Computed values

[HSE06 (VASP)] O/Ir(111) at +5% strain: O adsorption energy at 1/4 ML = -1.38 eV, change in work function at 1/4 ML = 0.15 eV
[HSE06 (our DFT code, free layers: 2, k points: 12, layers: 7)] O/Al(111) at -4.5% strain: O adsorption energy at 1/4 ML = -4.21 eV, O adsorption energy from 1/4 to 1/2 ML = -4.39 eV, O adsorption energy from 1/2 to 1 ML = -4.59 eV, change in work function at 1/4 ML = 0.11 eV
[PET-MAD (a learned potential)] oxygen on Re_ML/Ta(110): O adsorption energy at 1/4 ML = -5.00 eV, O adsorption energy from 1/4 to 1/2 ML = -3.98 eV, O adsorption energy from 1/2 to 1 ML = -3.36 eV, upright O vibration at 1/4 ML = 386 cm⁻¹
[PET-MAD (a learned potential)] oxygen on Li_ML/Ru(0001): O adsorption energy at 1/4 ML = -5.61 eV, O adsorption energy from 1/4 to 1/2 ML = -3.10 eV, O adsorption energy from 1/2 to 1 ML = -3.89 eV, upright O vibration at 1/4 ML = 530 cm⁻¹
[r2SCAN (our DFT code, four layers)] O/W(110) at +2% strain: O adsorption energy at 1/4 ML = -4.44 eV, O adsorption energy from 1/4 to 1/2 ML = -4.40 eV, O adsorption energy from 1/2 to 1 ML = -3.86 eV, upright O vibration at 1/4 ML = 496 cm⁻¹
[BEEF-vdW (VASP)] O/Ru(0001) at +2% strain: O adsorption energy at 1/4 ML = -2.75 eV, O adsorption energy from 1/4 to 1/2 ML = -2.17 eV, change in work function at 1/4 ML = 0.33 eV, upright O vibration at 1/4 ML = 444 cm⁻¹
[r2SCAN (VASP, four layers)] oxygen on a monolayer of Pt on Ag on Pt(111) at +6% strain: O adsorption energy at 1/4 ML = -2.02 eV, change in work function at 1/4 ML = -0.20 eV, upright O vibration at 1/4 ML = 356 cm⁻¹
[PET-MAD (a learned potential)] O/Rh(111) at +3% strain: O adsorption energy at 1/4 ML = -3.18 eV, O adsorption energy from 1/4 to 1/2 ML = -2.60 eV, O adsorption energy from 1/2 to 1 ML = -1.74 eV, upright O vibration at 1/4 ML = 478 cm⁻¹
[r2SCAN (our DFT code, four layers)] O/Co(0001) at -2% strain: O adsorption energy at 1/4 ML = -2.67 eV, O adsorption energy from 1/4 to 1/2 ML = -1.73 eV, O adsorption energy from 1/2 to 1 ML = -0.848 eV, upright O vibration at 1/4 ML = 530 cm⁻¹
[the mean of r2SCAN and BEEF-vdW] O/Sc(0001) at -4.8% strain: O adsorption energy at 1/4 ML = -6.20 eV, change in work function at 1/4 ML = 0.02 eV, upright O vibration at 1/4 ML = 357 cm⁻¹, energy of swapping the top two layers under oxygen = 0.00 eV/atom
[PET-MAD (a learned potential)] oxygen on a monolayer of Zr on Sc(0001): O adsorption energy at 1/4 ML = -7.19 eV, O adsorption energy from 1/4 to 1/2 ML = -6.88 eV, O adsorption energy from 1/2 to 1 ML = -6.73 eV, upright O vibration at 1/4 ML = 437 cm⁻¹
[r2SCAN (our DFT code)] oxygen on Fe(110) at -3% strain: O adsorption energy at 1/4 ML = -3.67 eV, O adsorption energy from 1/4 to 1/2 ML = -2.18 eV, O adsorption energy from 1/2 to 1 ML = -1.34 eV, change in work function at 1/4 ML = 0.12 eV
[PET-MAD (a learned potential)] O_ads on Cu/Pd(111) capped with one monolayer of Ni (strain = -4%): O adsorption energy at 1/4 ML = -4.18 eV, O adsorption energy from 1/4 to 1/2 ML = -3.41 eV, O adsorption energy from 1/2 to 1 ML = -1.88 eV, upright O vibration at 1/4 ML = 456 cm⁻¹
[PET-MAD (a learned potential)] oxygen on +10%-strained Cd_ML/Au(111): O adsorption energy at 1/4 ML = -2.75 eV, O adsorption energy from 1/4 to 1/2 ML = -2.56 eV, O adsorption energy from 1/2 to 1 ML = -0.734 eV, upright O vibration at 1/4 ML = 296 cm⁻¹
[BEEF-vdW (VASP)] O/Ag(111) at +2% strain: O adsorption energy at 1/4 ML = -0.284 eV, change in work function at 1/4 ML = 1.21 eV
[PET-MAD (a learned potential)] O/Pd(111) at +1.5% strain: O adsorption energy at 1/4 ML = -2.33 eV, O adsorption energy from 1/4 to 1/2 ML = -1.71 eV, O adsorption energy from 1/2 to 1 ML = -0.362 eV, upright O vibration at 1/4 ML = 449 cm⁻¹